According to LAK on r²SCAN geometries, an O atom (bonded to 1 In, 1 Ga and 1 Zn at 1.83 to 2.17 Å) (the lower in coupling of 2 such) in amorphous InGaZnO4 (a-InGaZnO4) (undefected host, quenched structure no. 4) (remark: such values missed their lab check; a learned potential made the glass) has a C_Q(¹⁷O) of 3.03 MHz.